crystal  space group  case  theory  remark  γ_surf [J/m^2]
orthorhombic Co2Al  #65  (100) surface, 8.0 Å film  MEAM (force field)  -  2.1
tetragonal RuIrCuAl  #99  (110) surface, 8.1 Å film  HISS+SOC  doubtful: it includes the strain energy of another functional's geometry  2.3
hexagonal TaCo3  #194  (0001) surface, 8.2 Å film  EAM (force field)  -  2.0
InAlPSb  P21/m  (001) surface, 9.7 Å film  DFT-HSE06  doubtful: it includes the strain energy of another functional's geometry  0.3